First-principles data

With PBEsol, we obtain for SmAgPb [P63mc, no. 186] a cell volume per atom of 25.5 Å3/atom.